* interstitial H near the interface of amorphous Al2O3 on β-Ga2O3(-201), 1.1 Å into the amorphous Al2O3 from interface 2, bonded to 1 O at charge +1, bonded to 1 Ga at charge -1: HISS (remark: one site in one model; the same calculation in HSE06 missed its lab check) (+1/-1) defect level above E_V of β-Ga₂O₃ 4.64 eV